DFT results

Task: estimate the r²SCAN+rVV10 result for the band of the C-O stretch of CO bonded to Ru (the lower in wavenumber of 2 such; one mode per cell) at the reacting site after the step O-H* + RuCpEt(CO)2 → O-Ru(C5H5)(CO)2* + C2H6 on α-cristobalite SiO2(101) slab bearing 4.9 single silanols (≡Si-OH) per square nanometer of surface (1.6 nm² cell) (remark: not checked against measurements; the product may have lower forms).
Answer: out-of-plane IR intensity per cell 64 km/mol